Al2SbAs (Pmc2_1), 1 + 1 superlattice
functional: GGA-PBE
hole effective mass (harmonic mean over directions): 0.227 m_e

SrMg2N2 (P-3m1)
functional: GLLB-SC
computed E_gap: 3.71 eV

FePdPt2 (P4/mmm)
functional: LDA
mean density of states in a window of roughly ±0.4 eV centred on E_F: 1.186 states/eV per atom
spin polarisation near the Fermi level: -42.09 %
largest on-site spin moment: 3.075 μB

CoPtCu2 (P4mm)
functional: EAM (force field)
elastic modulus C44: 83.81 GPa
Γ-point frequency of the computational cell's topmost phonon branch: 275.4 1/cm
isotropic Poisson ratio (VRH): 0.348
longitudinal wave velocity of the polycrystalline aggregate: 4.083 km/s
transverse sound velocity v_t of the polycrystalline aggregate: 1.974 km/s
Debye temperature Θ_D from the average sound velocity: 287.4 K